Compound; Theory; Energy above the binaries [meV per atom]
1.1 µm, 1×10¹⁵ cm⁻³ doped Al3InAs4 layer; DFT-PBEsol; 8.6
20 µm of 2H-BP, doped to 7e15 cm⁻³; DFT-PBEsol; 7.2
0.8 µm of (GeSi)(Si), doped to 2e15 cm⁻³; DFT-PBEsol; 7.9
20 um 3C-SiC with 2E15/cm3 doping; DFT-PBEsol; 0.0
5 µm of 2H-AlGaN2, doped to 1e17 cm⁻³; DFT-PBEsol; 7.9
2.6 µm zinc-blende AlN layer doped at 1×10¹⁶ cm⁻³; DFT-PBEsol; 22.7
10-µm-thick wurtzite GaN drift layer doped at 6×10¹⁵ cm⁻³; DFT-PBEsol; 0.0
GaSb at +1.4% strain; DFT-PBEsol; 0.0
20 µm thick 2H-C with a doping concentration of 2×10¹⁵ cm⁻³; DFT-PBEsol; 22.8
40 um 3C-AlGaN2 with 2E15/cm3 doping; DFT-PBEsol; 16.0